* Al3Co4Ir4Rh in P2/m: PET-OMat-S (machine-learned potential) Hill shear modulus 64.32 GPa, VRH Young's modulus 173.7 GPa, Poisson's ratio (Voigt–Reuss–Hill average) 0.350, polycrystalline longitudinal sound velocity 4.694 km s⁻¹, transverse wave speed cT in a polycrystalline solid 2.254 km s⁻¹, elastic Debye temperature θD 321.0 K
* BaPdIrSi2 in I-4m2: PET-OMat-S (machine-learned potential) Hill shear modulus 30.00 GPa, VRH Young's modulus 77.00 GPa, elastic stiffness constant C11 114.7 GPa, elastic stiffness constant C12 29.26 GPa, elastic stiffness constant C13 46.19 GPa, elastic stiffness constant C33 68.91 GPa
* Ba3Al2Se6 in I4/mmm: MACE-MPA-0 (machine-learned potential) Hill shear modulus 18.49 GPa, VRH Young's modulus 48.25 GPa, elastic stiffness constant C11 61.41 GPa, elastic stiffness constant C12 37.46 GPa, elastic stiffness constant C13 21.98 GPa, elastic stiffness constant C33 85.28 GPa
* NbB2 in P63/mmc, on the lattice of WB2: PET-OMAD-S (machine-learned potential) Hill shear modulus 236.5 GPa, VRH Young's modulus 574.5 GPa, elastic stiffness constant C11 593.4 GPa, elastic stiffness constant C12 143.1 GPa, elastic stiffness constant C13 203.4 GPa, elastic stiffness constant C33 773.2 GPa; vs experiment: unstrained NbB2 (P6/mmm): Young's modulus 630 GPa
* Co2FePd2 in I4mm: EAM (force field) Hill shear modulus 53.89 GPa, VRH Young's modulus 147.1 GPa, elastic stiffness constant C11 259.4 GPa, elastic stiffness constant C12 126.8 GPa, elastic stiffness constant C13 168.6 GPa, elastic stiffness constant C33 191.6 GPa
* MoO12Y6 in R-3: DFT (PBEsol) Hill shear modulus 69.12 GPa, VRH Young's modulus 180.3 GPa, elastic stiffness constant C11 241.1 GPa, elastic stiffness constant C12 123.2 GPa, elastic stiffness constant C13 97.00 GPa
* Pb2S2SnTe in P-3m1: PET-OMAD-S (machine-learned potential) Hill shear modulus 26.20 GPa, VRH Young's modulus 67.17 GPa, elastic stiffness constant C11 84.94 GPa, elastic stiffness constant C12 28.69 GPa, elastic stiffness constant C13 41.26 GPa, elastic stiffness constant C33 69.37 GPa
* BGaN2 in P-4m2: PET-MAD-S 1.6+D3(BJ) (machine-learned potential) Hill shear modulus 179.2 GPa, VRH Young's modulus 442.5 GPa, elastic stiffness constant C11 554.4 GPa, elastic stiffness constant C12 62.78 GPa, elastic stiffness constant C13 189.4 GPa, elastic stiffness constant C33 515.9 GPa
* Co3Mn4Ni in P4/mmm: PET-OMat-S (machine-learned potential) Hill shear modulus 83.10 GPa, VRH Young's modulus 212.9 GPa, elastic stiffness constant C11 236.1 GPa, elastic stiffness constant C12 123.6 GPa, elastic stiffness constant C13 124.5 GPa, elastic stiffness constant C33 241.8 GPa
* Cd3Fe2Y4 in P2/m: MACE-MPA-0 (machine-learned potential) Hill shear modulus 24.86 GPa, VRH Young's modulus 64.11 GPa, Poisson's ratio (Voigt–Reuss–Hill average) 0.289, polycrystalline longitudinal sound velocity 3.665 km s⁻¹, transverse wave speed cT in a polycrystalline solid 1.995 km s⁻¹, elastic Debye temperature θD 230.5 K
* BiBr6CdCs in P312: DFT (PBEsol) Hill shear modulus 4.14 GPa, VRH Young's modulus 11.16 GPa, elastic stiffness constant C11 22.41 GPa, elastic stiffness constant C12 12.54 GPa, elastic stiffness constant C13 9.40 GPa
* ordered In0.8Al0.2As0.6Sb0.4 in Imm2: DFT (PBEsol) Hill shear modulus 25.06 GPa, VRH Young's modulus 64.80 GPa, Poisson's ratio (Voigt–Reuss–Hill average) 0.293, Vickers hardness predicted by an empirical model 3.784 GPa, polycrystalline longitudinal sound velocity 3.991 km s⁻¹, transverse wave speed cT in a polycrystalline solid 2.160 km s⁻¹
* AgAlZr in Imma: PET-MAD-S 1.6 (machine-learned potential) Hill shear modulus 67.28 GPa, VRH Young's modulus 167.5 GPa, Poisson's ratio (Voigt–Reuss–Hill average) 0.245, polycrystalline longitudinal sound velocity 5.360 km s⁻¹, transverse wave speed cT in a polycrystalline solid 3.114 km s⁻¹, elastic Debye temperature θD 392.3 K
* MnRu4Si3 in I4/mmm: MACE-MPA-0 (machine-learned potential) Hill shear modulus 133.0 GPa, VRH Young's modulus 341.6 GPa, maximum zone-centre vibrational frequency of the computational cell 375.8 cm⁻¹, Poisson's ratio (Voigt–Reuss–Hill average) 0.284, polycrystalline longitudinal sound velocity 7.075 km s⁻¹, transverse wave speed cT in a polycrystalline solid 3.886 km s⁻¹
* Ag6Si2Sr in P4/mmm, in the unit cell of CaAg6Si2: PET-OMAD-S (machine-learned potential) Hill shear modulus 36.56 GPa, VRH Young's modulus 98.15 GPa, elastic stiffness constant C11 142.1 GPa, elastic stiffness constant C12 68.31 GPa, elastic stiffness constant C13 95.45 GPa, elastic stiffness constant C33 135.4 GPa
* AuPb2Pt in Pmma: PET-OMAD-S (machine-learned potential) Hill shear modulus 17.50 GPa, VRH Young's modulus 48.03 GPa, ΔE relative to P-3m1 5.40 meV per atom, Poisson's ratio (Voigt–Reuss–Hill average) 0.372, polycrystalline longitudinal sound velocity 2.429 km s⁻¹, transverse wave speed cT in a polycrystalline solid 1.096 km s⁻¹
* As2CoMo in P63/mmc: MACE-MPA-0 (machine-learned potential) Hill shear modulus 88.63 GPa, VRH Young's modulus 228.4 GPa, elastic stiffness constant C11 248.0 GPa, elastic stiffness constant C12 116.3 GPa, elastic stiffness constant C13 144.9 GPa, elastic stiffness constant C33 347.6 GPa
* N3Zr4 in R3m: MACE-MPA-0 (machine-learned potential) Hill shear modulus 70.80 GPa, VRH Young's modulus 188.0 GPa, elastic stiffness constant C11 329.8 GPa, elastic stiffness constant C12 106.6 GPa, elastic stiffness constant C13 113.4 GPa, elastic stiffness constant C33 309.1 GPa
* TaMn2In in P4/mmm: PET-OMat-S (machine-learned potential) Hill shear modulus 50.84 GPa, VRH Young's modulus 127.3 GPa, elastic stiffness constant C11 122.7 GPa, elastic stiffness constant C12 69.31 GPa, elastic stiffness constant C13 63.26 GPa, elastic stiffness constant C33 132.5 GPa
* LaY4 in R-3m: PET-OMat-S (machine-learned potential) Hill shear modulus 17.29 GPa, VRH Young's modulus 44.27 GPa, elastic stiffness constant C11 62.18 GPa, elastic stiffness constant C12 21.37 GPa, elastic stiffness constant C13 17.41 GPa, elastic stiffness constant C33 65.08 GPa
* MgTe4Y2 in R-3m: PET-MAD-S 1.6+D3(BJ) (machine-learned potential) Hill shear modulus 17.25 GPa, VRH Young's modulus 42.94 GPa, elastic stiffness constant C11 69.81 GPa, elastic stiffness constant C12 17.13 GPa, elastic stiffness constant C13 13.36 GPa, elastic stiffness constant C33 37.27 GPa
* CrP2 in P-6m2: vdW-DF Hill shear modulus 67.63 GPa, VRH Young's modulus 170.3 GPa, elastic stiffness constant C11 157.7 GPa, elastic stiffness constant C12 76.61 GPa, elastic stiffness constant C13 65.37 GPa, elastic stiffness constant C33 398.5 GPa
* InSbSe2 in R-3m: DFT (LDA) Hill shear modulus 23.88 GPa, VRH Young's modulus 61.30 GPa, elastic stiffness constant C11 85.46 GPa, elastic stiffness constant C12 28.16 GPa, elastic stiffness constant C13 38.16 GPa, elastic stiffness constant C33 52.72 GPa
* AgCd2AlTe4 in I-42m: DFT (LDA) Hill shear modulus 15.63 GPa, VRH Young's modulus 42.55 GPa, elastic stiffness constant C11 64.47 GPa, elastic stiffness constant C12 44.81 GPa, elastic stiffness constant C13 44.67 GPa
* Al6IrPtRh4 in P4/mmm: PET-OMat-S (machine-learned potential) Hill shear modulus 60.81 GPa, VRH Young's modulus 165.1 GPa, elastic stiffness constant C11 282.2 GPa, elastic stiffness constant C12 121.5 GPa, elastic stiffness constant C13 182.9 GPa, elastic stiffness constant C33 202.3 GPa
* ordered CuGaS0.5Te1.5 in Pc, P1 ordering, 42% unlike pairs: MACE-MPA-0 (machine-learned potential) Hill shear modulus 22.33 GPa, VRH Young's modulus 58.22 GPa, maximum zone-centre vibrational frequency of the computational cell 268.9 cm⁻¹, energy relative to the C2 ordering 7.531 meV per atom, Poisson's ratio (Voigt–Reuss–Hill average) 0.304, polycrystalline longitudinal sound velocity 3.812 km s⁻¹
* CoFe3Ni8 in C2/m: MEAM (force field) Hill shear modulus 93.05 GPa, VRH Young's modulus 240.0 GPa, Poisson's ratio (Voigt–Reuss–Hill average) 0.290, polycrystalline longitudinal sound velocity 6.056 km s⁻¹, transverse wave speed cT in a polycrystalline solid 3.295 km s⁻¹, elastic Debye temperature θD 488.6 K
* Br12CrCs4Ge in R-3m: MACE-MPA-0 (machine-learned potential) Hill shear modulus 4.62 GPa, VRH Young's modulus 11.82 GPa, elastic stiffness constant C11 16.14 GPa, elastic stiffness constant C12 6.49 GPa, elastic stiffness constant C13 4.96 GPa, elastic stiffness constant C33 15.03 GPa
* ordered Sc0.6Ga0.4N in I-4m2, in the unit cell of In3Ga2N5: DFT (r2SCAN) Hill shear modulus 59.75 GPa, VRH Young's modulus 156.2 GPa, elastic stiffness constant C11 250.2 GPa, elastic stiffness constant C12 46.47 GPa, elastic stiffness constant C13 106.1 GPa
* Cl4CsIn2Tl in P2/m: PET-OMat-S (machine-learned potential) Hill shear modulus 6.17 GPa, VRH Young's modulus 16.51 GPa, Poisson's ratio (Voigt–Reuss–Hill average) 0.338, polycrystalline longitudinal sound velocity 2.506 km s⁻¹, transverse wave speed cT in a polycrystalline solid 1.238 km s⁻¹, elastic Debye temperature θD 124.7 K
* B4NP2As in P3m1: GFN1-xTB (tight binding) Hill shear modulus 112.6 GPa, VRH Young's modulus 281.4 GPa, elastic stiffness constant C11 323.6 GPa, elastic stiffness constant C12 141.9 GPa, elastic stiffness constant C13 69.84 GPa, elastic stiffness constant C33 482.6 GPa
* Al3CrO8Zn2 in R-3m: rigid-ion Morse (force field) Hill shear modulus 86.00 GPa, VRH Young's modulus 228.0 GPa, elastic stiffness constant C11 348.9 GPa, elastic stiffness constant C12 159.0 GPa, elastic stiffness constant C13 137.6 GPa, elastic stiffness constant C33 395.9 GPa